DFT results

* GeIrMn2Sc3Sn2 (space group Pm): r2SCAN formation energy -0.67 eV/atom
* Ir2TaTi (space group P4/mmm), (110) surface, film 6.1 angstroms in thickness: HSE06 (remark: doubtful: it includes the strain energy of another functional's geometry) surface energy 2.90 J/m2
* K4CuAgSb2 (space group C2/m): HSE06 formation energy -0.44 eV/atom
* CMgY3 (space group Pm-3m), neutral magnesium-site vacancy, 40-atom cell, chemical potentials of the pure elements: OFR2 (remark: doubtful: it includes the strain energy of another functional's geometry) formation energy 1.55 eV
* Ti2Sn (space group P63/mmc), Ag substituting for Sn, 1 in 12: r2SCAN+D3(BJ)+SOC density of states within about 0.4 eV of the Fermi level 0.850 states/eV per atom
* pyrochlore calcium pyroantimonate, neutral antimony-site vacancy, periodic cell with 44 atoms: TM net spin moment of the cell 5 μB, largest spin moment on one atom 0.447 μB
* BrNaO2 (space group P2_1/c), (010) surface, film 17.0 angstroms in thickness: HISS calculated smallest direct gap 4.491 eV
* Sc5PSe4 (space group I4/m), (100) surface, 4.3 Å film: HSE06 work function 2.95 eV
* hR24-WB3 (space group R-3m), (10-10) surface, 6.0 Å film: r2SCAN calculated band gap 0.00 eV
* AgGaSe3Zn (space group Cm): r2SCAN calculated widest gap near the Fermi level 0.539 eV, calculated gap between filled and empty levels 0.539 eV
* As2Mg2Sr (space group P-3m1), (11-20) surface, film 13.2 angstroms in thickness: HISS calculated smallest direct gap 2.214 eV
* Ag3Au2 (space group Immm), (001) surface, film 14.3 angstroms in thickness: LDA work function 4.62 eV
* ordered Mg0.25Cd0.75Se0.25Te0.75 (space group P3m1), (11-20) surface, film 11.3 angstroms in thickness: r2SCAN electron affinity 3.80 eV
* O4Sc2Y (space group Cmcm), neutral oxygen-site vacancy (next to 4 Sc), periodic cell with 42 atoms: PBEsol density of states within about 0.4 eV of the Fermi level 0.233 states/eV per atom
* Ta3Nb5Co8 (space group Cm): PBEsol volume 13.9 Å³/atom
* AgSn3Zr5 (space group P6_3/mcm), neutral zirconium-site vacancy (14-fold site), periodic cell with 36 atoms: PBEsol density of states within about 0.4 eV of the Fermi level 0.765 states/eV per atom
* CHf2N2Zr (space group Immm), (100) surface, film 9.7 angstroms in thickness: r2SCAN work function 2.94 eV
* La2PtPd2 (space group Immm), (001) surface, 8.0 Å film: rev-vdW-DF2 work function 2.57 eV
* Ba2P (space group Fd-3m), (110) surface, film 11.6 angstroms in thickness: r2SCAN surface energy 0.50 J/m2
* V4Mo (space group R-3m), (0001) surface, 13.0 Å film: r2SCAN surface energy 3.23 J/m2
* InGa2Al5N8 (space group Pmm2), neutral Al vacancy (site 3 of 4), 32-atom cell: r2SCAN mean outward shift of the defect site's first shell of neighbours 0.146 Å, largest shift of a host atom 0.210 Å
* Ge3Si6C (space group Imm2): BEEF-vdW density of states within about 0.4 eV of the Fermi level 0.061 states/eV per atom
* LaPd6Te2 (space group I4mm), (100) surface, film 4.1 angstroms in thickness: PBEsol surface energy 1.04 J/m2
* Au3In4Bi3 (space group P3m1), (11-20) surface, 4.4 Å film: HSE06 ionization energy 4.21 eV